RbBiO$_{3}$ in C2/m, no. 12 by r²SCAN+rVV10 → modulus of rigidity 16 GPa, elastic modulus 40 GPa